Computed values

- In4AlN4Sb (space group R3m), +2% biaxial strain in the (0001) plane: LDA near-Fermi-level density of states (DOS, window half-width ≈ 0.2 eV) 0.160 states/eV per atom
- Ga4SnSb2Te (space group Fmm2), +0.8% biaxial strain in the (001) plane: r²SCAN total energy per atom referenced to zero strain 0.803 meV per atom, direction-averaged in-plane stress σ_ip (positive for tension) 0.546 GPa
- Co2SiGe (space group Cm), +1.6% uniaxial strain along [001]: r²SCAN theoretical E_g 0.00 eV
- 9R-barium germanate: rigid-ion Morse (force field) compression modulus 132 GPa
- ZnSn2Se3 (space group Immm): LDA near-Fermi-level density of states (DOS, window half-width ≈ 0.2 eV) 0.110 states/eV per atom
- ZrNiPdSi2 (space group I-4m2): r²SCAN volumetric mass density 7.061 g/cm³, mean NN distance 2.445 angstrom, cell parameter a 3.826 angstrom, unit-cell parameter c 10.04 angstrom, average Pd-site bond length (4 nearest neighbors) 2.349 angstrom
- HfZrSi2 (space group P4/mmm), +1% uniaxial strain along [100]: GGA-PBEsol volume 18.9 Å^3/atom
- Y2Zr2Rh3 (space group R-3m): r2SCAN+rVV10 near-Fermi-level density of states (DOS, window half-width ≈ 0.2 eV) 0.534 states/eV per atom
- NiAuSn4 (space group P4/mmm), on the lattice of NiAuIn4: GGA-PBEsol theoretical E_g 0.00 eV
- Ge4SnSTe4 (space group R-3m): PET-OMAD-S (machine-learned potential) volume 25.2 Å^3/atom
- lutetium pyrogermanate (space group P43212): r2SCAN+D3(BJ)-ATM electron effective mass 0.41 m_0
- Pd4AuCuSn2 (space group Pmmm): r2SCAN+SOC E_f -0.33 eV/atom
- Ag4Cu5 (space group I4/mmm): GGA-PBEsol volume 13.7 Å^3/atom
- AgCu7 (space group P-6m2): GGA-PBEsol volume 13.3 Å^3/atom
- GaNi6Si (space group P4/mmm): r²SCAN near-Fermi-level density of states (DOS, window half-width ≈ 0.2 eV) 0.597 states/eV per atom, degree of spin polarisation around E_F -66.87 %, maximum site-projected spin moment 0.245 μB
- In4Al3P4Sb3 (space group R3m): PET-OMAD-S (machine-learned potential) G_Hill 26.29 GPa, VRH-averaged elastic modulus E 68.45 GPa, elastic stiffness constant C11 96.58 GPa, elastic stiffness constant C12 39.19 GPa, elastic stiffness constant C13 34.16 GPa, elastic stiffness constant C33 110.1 GPa